| Compound | Space group | System | Theory | Remark | Result |
|---|---|---|---|---|---|
| reaction Mo((CH3)3CN)(N(CH3)2)* → Mo((CH3)3CN)* + N(CH3)2* on Mo/N-terminated β-Mo2N(001) | - | - | r²SCAN+rVV10//rev-vdW-DF2 | the same calculation in rev-vdW-DF2 missed its lab check; the program warned about an electronic state | forward activation barrier from the adsorbed reactant 1.36 eV |
| isolated slab with 8 metal-atom layers built from bulk P42/nmc ZrO2 in the (100) orientation | - | indexing cell 3.6 Å × 3.6 Å × 5.2 Å, HF uptake of 3 per 37 Å² per side | one-shot HSE06 on r²SCAN+rVV10 orbitals and geometries | not checked against measurements; it may have no barrier to the lower form; sensitive to the arrangement of H; only metastable; the k-mesh can miss a band edge | electron affinity χ referenced to the bulk CBM on the side with the higher vacuum level 2.79 eV; depth of the bulk conduction band minimum below vacuum on the lower-vacuum-level side 2.45 eV |
| thermal ALD of CoSi2 on Si-terminated CoSi2(111) using CoCl2 and then SiH3N(CH3)2 | - | doses: 10 Pa for 2 s then 100 Pa for 10 s, with 5 s purges | a mean-field microkinetic model on optB88-vdW//rev-vdW-DF2 (worse than guessing on published processes) | this model missed its lab check; growth from the precursor alone may be false; some by-products' volatility is assumed; saturation is unsure, as dense layers rebuild the surface; a dose's limit may be the assumed depth at some temperatures | atomic layer deposition window, upper temperature (scanned 50–400 °C) 275 °C |
| α-cristobalite SiO2(101) with 4.9 single silanols per nm² | - | MoO2Cl2 adsorbed on a full inhibitor layer of (dimethylamino)trimethylsilane (bound by SiMe3(NMe2) + H* → SiC3H9* + C2H7N; 2.5 per nm²), 1.63 nm² cell, gas at 10 Pa | transition-state theory on ωB97M-V//r²SCAN+rVV10 | not checked against measurements; with estimated vibrations | log10(θ) at adsorption-desorption equilibrium for the intact molecule, 400 °C, reactions ignored -10.2 |
| Si–N bond cleavage by H2O in the hydrogen-rich nitride or polysilazane cluster model SiH2(NH2)-NHSiH3 in aqueous solution | - | 3 additional explicit water molecules, pure water, associative mechanism | ωB97M-V/SMD//B3LYP-D4 | this method missed its lab check; no saddle was found, so a constrained structure stands in for it | free energy of the Si–N bond-breaking transition state TS4 relative to the isolated reactants at 25 °C 9.5 kJ/mol |
| gaseous RuO2Cl2 | - | name: dichlorodioxoruthenium | ωB97M-V//ωB97X-D3(BJ) | - | lowest-energy spin multiplicity 1 |
| the aqueous equilibrium [Fe(H2O)6]³⁺ + C3H4N2 ⇌ [Fe(C3H4N2)(H2O)5]³⁺ + H2O | - | ligand, in any protonation state: imidazole | LC-ωPBE-D3(BJ)/SMD//B3LYP-D4 with no outer waters | the same calculation in ωB97M-V/SMD missed its lab check; the method's mean absolute error on like measurements is 8.8 log units | log₁₀ K_bind (25 °C) 7.0 |
| gas-phase reaction ZrMe4 → ZrMe3 + Me | - | - | a collision-limit estimate on ωB97M-V//PBE0-D3(BJ) | not checked against measurements | upper-bound log10 k(p→∞) at 200 °C, with k in s⁻¹ -16.5; upper-bound log10 k(p→∞) at 300 °C, with k in s⁻¹ -10.4; upper-bound log10 k(p→∞) at 400 °C, with k in s⁻¹ -6.1 |
| c-In2O3 | - | C–H complex (C_O–H_i), in the q = +1 charge state | r2SCAN | - | Bader charge of one O atom 4.8 Å from the defect center -1.28 e |
| amorphous In-Ga-Zn-O (In:Ga:Zn = 5:1:6) | - | O atom (of those within 4 Å) whose 1s level changes most at an O vacancy holding one H (charge +1) | r²SCAN ΔSCF | not checked against measurements; a learned potential made the glass; some sites include a lasting rearrangement of the glass | 1σ of the O 1s CLS (N = 12 sites) 0.33 eV |
| elementary step AlHI2* → AlI2* + H* on the Al-terminated (110) surface of γ-TiAl | - | - | rev-vdW-DF2 | - | d_TS(Al-H), breaking bond 2.25 Å; abs(ν_imag) at the TS, rigid slab 122 cm⁻¹; total net Bader charge of the adsorbed species in the TS geometry -1.55 e; change in forward activation energy on including zero-point energy -0.06 eV |
| OH-terminated amorphous Al2O3 (7.2 OH nm⁻²) | - | MoCl5 adsorbed on a full inhibitor layer of ethanethiol (bound by EtSH + OH* → C2H5S* + H2O; 4.5 per nm²), A = 1.11 nm² per cell | transition-state theory on r²SCAN+rVV10 | not checked against measurements; one patch of a glass that a learned potential made; the slab has a lower form; with estimated vibrations | Arrhenius desorption activation energy of the intact molecule at 400 °C 1.09 eV; log10(ν_des / s⁻¹) for desorption of the intact molecule at 400 °C 19.4; lg(k_des/s⁻¹), molecular desorption, T = 250 °C 8.9; lg(k_des/s⁻¹), molecular desorption, T = 400 °C 11.3; lg(k_des/s⁻¹), molecular desorption, T = 550 °C 12.7 |
| surface reaction Al(CH3)2Cl2(ads) + Rh(CO)2(ads) → Rh(CH3)(CO)2(ads) + Al(CH3)Cl2(ads) on Al/Rh-terminated RhAl(110) | - | - | harmonic transition-state theory on optB88-vdW//rev-vdW-DF2 | the same calculation in rev-vdW-DF2 missed its lab check on barriers; the saddle is only one stage's, and another may be higher; DFT didn't follow the whole path; the saddle is mainly another motion than the bond's breaking | common logarithm of the rate constant of the forward reaction in s⁻¹ per site, at 200 °C and unit coverages 2.3; common logarithm of the rate constant of the forward reaction in s⁻¹ per site, at 300 °C and unit coverages 3.8; common logarithm of the rate constant of the forward reaction in s⁻¹ per site, at 400 °C and unit coverages 4.8; base-10 logarithm of the per-site reverse rate constant in s⁻¹ at 300 °C and unit coverages 3.7 |
| Σ17(410)[001] STGB in rocksalt HfN | - | - | PBEsol | not checked against measurements | W_sep 1.92 J m⁻² |
| amorphous HfO2 with 6.7 OH per nm² | - | reaction triazole → C2H2N3* + H* (by N-H scission; triazole = 1,2,4-triazole), 1.19 nm² cell | r²SCAN+rVV10 | one patch of a glass that a learned potential made | length of the new H-O bond in the product 1.02 Å; length of the new N-Hf bond in the product 2.36 Å |
| Ge–H bond rupture by H2O attack on the Ge model cluster GeH(GeH3)2–H in liquid water | - | 4 additional explicit water molecules, pure water, direct pathway without an adduct | PBE0-D3(BJ)/SMD//B3LYP-D4 | this method missed its lab check; ωB97M-V's barriers for Ge and SiGe are far above those from measured etch rates | ΔG‡ at 25 °C (maximum rise in G from the reactants or any prior minimum) 178.1 kJ/mol; log10 of the pseudo-first-order Eyring rate constant per bond in s⁻¹ at 25 °C in pure water -18.4 |
| the aqueous cleavage of the P-O bond of PO(OH)2-OPO(OH)2 (a cluster model of phosphosilicate glass) by HF2⁻ | - | 3 further explicit waters, etchant at 1 mol/L, associative path | r²SCAN-D4/SMD//B3LYP-D4 | this method missed its lab check; the change with temperature is unreliable | base-10 logarithm of the per-bond Eyring rate in s⁻¹ at 80 °C and an etchant concentration of 1 mol L⁻¹ -0.7 |
| bare Al(111) | - | surface Al atom (bonded to 9 Al, and to Cl of the adsorbate; 0.2 Å above the adsorbate-free surface's top heavy atom) beside reacted SiH2Cl2 (split into ClH2Si (on Al) and Cl (on Al)), coverage 0.91 per nm² | PBEsol ΔSCF on r²SCAN+rVV10 geometries | its lab check passed, but had no case like this; other products may be lower | binding energy of the Al 2p3/2 photoemission line (zero at the Fermi level, calibrated using one measured line) 73.04 eV; Al 2p3/2 BE shift from the substrate signal 0.39 eV |
| elementary step C2H6* + * → C2H5* + H* on C54-TiSi2(111) with Si termination | - | - | harmonic transition-state theory on RPBE//rev-vdW-DF2 | the reactant is unbound in this method, so this means little | log10 of the forward rate constant in s⁻¹ at 200 °C -6.1; log10 of the forward rate constant in s⁻¹ at 300 °C -3.2; log10 of the forward rate constant in s⁻¹ at 400 °C -1.1 |
| SiZr | Cmcm | missing Si atom | r2SCAN | this method missed its lab check on diffusion in compounds; a lower path may exist | migration barrier along b 5.08 eV; E_f + E_m for diffusion along [010], stoichiometric crystal at 300 °C 7.36 eV |
| gas-phase dissociation MoCl(PMe3)2⁺ → Mo(PMe3)2 + Cl⁺ | - | - | ωB97M-V//ωB97X-D3(BJ) | not checked against measurements | energy change on dissociation at 0 K 12.73 eV |
| bare Co(0001) surface | - | reaction [C6H17N2Si]* + HfCl4 → Cl* + [C6H17N2Si]HfCl3* at a full inhibitor layer of bis(dimethylamino)dimethylsilane (bound by SiMe2(NMe2)2 → SiC6H17N2* + ½ H2; 0.7 per nm²), A = 1.47 nm² per cell | rev-vdW-DF2//r²SCAN+rVV10 | not checked against measurements; from a constrained structure, not a true saddle | energy of the transition state with respect to the separated reactants -0.49 eV; E_a from the adsorbed state 1.55 eV |
| layer of Zn adatoms on the (110) surface of Mo | - | in-plane cell area 1.12 nm² | RPBE//rev-vdW-DF2 | not checked against measurements | mean energy of adsorption per adsorbed species at 0.9 nm⁻² (more negative = stronger binding, zero = unbound) -1.11 eV; mean energy of adsorption per adsorbed species at 14.3 nm⁻² (more negative = stronger binding, zero = unbound) -1.42 eV; mean energy of adsorption per adsorbed species at 18.7 nm⁻² (more negative = stronger binding, zero = unbound) -1.14 eV |
| one Ne atom on free-standing graphene with a 21.8° tilt boundary of pentagons and heptagons | - | - | r²SCAN+rVV10 | r2SCAN+rVV10 missed its lab check on the few such cases measured | saddle-point energy for passage through the sheet, referenced to the gas phase 12.87 eV; physisorption binding energy E_b (negative for a bound state) -0.062 eV; translocation barrier measured from the physisorption minimum 12.93 eV |